HSE06 run on regular Si atom (as a self-trapping site) near the interface of SiO2 on Si3N4, 5.4 Å into the amorphous Si3N4 from interface 1, at a site bonded to 4 N (remark: one site in one model; the glass itself may hold the carrier; the carrier is trapped on other atoms nearby; not converged with the cell's size; this method missed its lab check; includes rebonding) finished: vertical level above valence band of amorphous Si3N4 (charge -2 to -1) = 2.67 eV, relaxation energy after the vertical transition (charge -2 to -1) = 1.36 eV, mass-weighted displacement ΔQ between the charge states (-1/-2) = 3.5 amu^½ Å